formula; space group; system; method; remark; result
hexacoordinate site on the (100) face of ScF₃; -; reaction Sc* + 3 F* + 3 H(Me2amd)(g) → Sc vacancy + Sc(Me2amd)3(g) + 3 HF(g) (Me2amd = N,N'-dimethylacetamidinate) at a top Sc atom (originally bonded to 6 F), 1.62 nm² surface cell; ωB97M-V//r2SCAN+rVV10; "r2SCAN+rVV10 missed its lab check on which materials etch; includes a rearrangement of the surface; the vacancy's form may be peculiar to r2SCAN+rVV10"; ΔE_rxn per atom removed (overall reaction) 5.56 eV
GaAlAs2 (P-4m2) with Si on 3.12% of the Al sites (3.4×10²⁰ cm⁻³); -; ordered alloy, periodic array of neutral dopants, at the undoped r2SCAN lattice, no spin-orbit coupling; r²SCAN; not checked against measurements; "Fermi-surface band velocity as a fraction of the undoped band's, corrected for folding by the dopant superlattice 0.99; Bloch spectral weight of the unfolded band at the Fermi level EF 94 %; fraction of the band's weight on silicon at the Fermi surface 2.3 %; wavefunction weight of the undoped band on the replaced atom at kF 0.3 %"
alpha-Al2O3; R-3c; Bi on Al's site, charge +1, spin 1/2, about C3 symmetry, nucleus: O with 3 Al at 1.84 to 1.98 Å and 1 Bi at 2.08 Å, 2.08 Å from the atom with the most spin, mean of 3 alike; HSE; the sign means little, as η is near 1; "¹⁷O nuclear quadrupole coupling e²Qq/h 2.74 MHz; EFG asymmetry parameter η 0.90"
ordered Hf₀.₅Zr₀.₅O₂; No. 7; cobalt substitutional on hafnium (Co_Hf), polar orthorhombic phase, Hf and Zr in alternate (001) planes, charge -3, spin 1, about C1 symmetry, nucleus: Co with 3 O at 2.02 to 2.09 Å, part of the defect and with the most spin; DD-PBE0 on HSE06 geometries; not checked against measurements; cobalt-59 electric quadrupole coupling constant eQV_zz/h 42.5 MHz